[r2SCAN+rVV10] NaBaBi (P-62m, no. 189), (10-10) surface: ionization potential (same functional as the slab calculation) = 2.74 eV, EA (slab functional) = 1.86 eV